Calculated properties

crystal & case & theory & remark & result \\
\hline
gaseous AlMe3(SMe2) & name: (dimethyl sulfide)trimethylaluminium & G0W0@ωB97X-D3(BJ)//ωB97X-D3(BJ) & not checked against measurements & binding energy of occupied level 2 (counted from the highest, with levels of like energy grouped) 10.0 eV; binding energy of occupied level 3 (counted from the highest, with levels of like energy grouped) 11.9 eV; binding energy of occupied level 4 (counted from the highest, with levels of like energy grouped) 12.9 eV; binding energy of occupied level 5 (counted from the highest, with levels of like energy grouped) 13.3 eV; binding energy of occupied level 6 (counted from the highest, with levels of like energy grouped) 13.8 eV; binding energy of occupied level 7 (counted from the highest, with levels of like energy grouped) 15.2 eV \\
gaseous InH & name: indium monohydride & G0W0@ωB97X-D3(BJ)//ωB97X-D3(BJ) & not checked against measurements & binding energy of occupied level 2 (counted from the highest, with levels of like energy grouped) 12.7 eV; binding energy of occupied level 3 (counted from the highest, with levels of like energy grouped) 24.5 eV \\
gaseous AlEtCl2 & name: dichloro(ethyl)aluminium & G0W0@ωB97X-D3(BJ)//ωB97X-D3(BJ) & not checked against measurements & binding energy of occupied level 2 (counted from the highest, with levels of like energy grouped) 11.8 eV; binding energy of occupied level 3 (counted from the highest, with levels of like energy grouped) 12.1 eV; binding energy of occupied level 4 (counted from the highest, with levels of like energy grouped) 12.6 eV; binding energy of occupied level 5 (counted from the highest, with levels of like energy grouped) 13.1 eV; binding energy of occupied level 6 (counted from the highest, with levels of like energy grouped) 13.2 eV; binding energy of occupied level 7 (counted from the highest, with levels of like energy grouped) 13.6 eV \\
gaseous SnF3Cl & name: chlorotrifluorotin & G0W0@ωB97X-D3(BJ)//ωB97X-D3(BJ) & not checked against measurements & binding energy of occupied level 2 (counted from the highest, with levels of like energy grouped) 14.8 eV; binding energy of occupied level 3 (counted from the highest, with levels of like energy grouped) 15.6 eV; binding energy of occupied level 4 (counted from the highest, with levels of like energy grouped) 16.5 eV; binding energy of occupied level 5 (counted from the highest, with levels of like energy grouped) 16.8 eV; binding energy of occupied level 6 (counted from the highest, with levels of like energy grouped) 19.2 eV; binding energy of occupied level 7 (counted from the highest, with levels of like energy grouped) 26.7 eV \\
gaseous GaCl2(NHtBu) & name: (tert-butylamido)dichlorogallium & G0W0@ωB97X-D3(BJ)//ωB97X-D3(BJ) & not checked against measurements & binding energy of occupied level 2 (counted from the highest, with levels of like energy grouped) 11.4 eV; binding energy of occupied level 3 (counted from the highest, with levels of like energy grouped) 11.6 eV; binding energy of occupied level 4 (counted from the highest, with levels of like energy grouped) 11.8 eV; binding energy of occupied level 5 (counted from the highest, with levels of like energy grouped) 12.3 eV; binding energy of occupied level 6 (counted from the highest, with levels of like energy grouped) 12.4 eV; binding energy of occupied level 7 (counted from the highest, with levels of like energy grouped) 12.8 eV \\